Calculations on Cd adatom on free-standing 1L 1H-MoSe$_{2}$ with one top-face Se atom exchanged for O (adsorption minimum, atom coming from beneath the sheet) with r2SCAN+rVV10 yield a net atomic charge of Cd from Bader analysis of 0.08 e, a local magnetic moment on the Cd atom from Hirshfeld partitioning of 0.00 Bohr magnetons, a total spin moment of the cell of 0.0 Bohr magnetons and a minimum Cd–Se distance of 3.45 Å.
Calculations on In on Cd's site next to a vacancy of Te in zinc-blende CdTe (F-43m) (charge -1, atom: Cd with 1 Cd at 2.78 Å and 3 Te at 2.95 to 3.24 Å, 2.1 Å from the defect) with DFT (r2SCAN) (remark: the vacancy's electrons may be shared out unevenly) yield a Cd Bader charge q (ground state) of 0.37 e and a shift in the QTAIM atomic charge of Cd from its value in the defect-free crystal of -0.23 e.